formula; space group; theory; calculated widest DOS gap near the Fermi level E_F [eV]; calculated electronic gap between occupied and empty levels [eV]; measured
calcium indate; #63; hybrid DFT (HSE06); 3.195; 3.195; CaIn2O4 (Pnma): band gap 3.2 eV (powder, approximate, RuO2-loaded photocatalyst)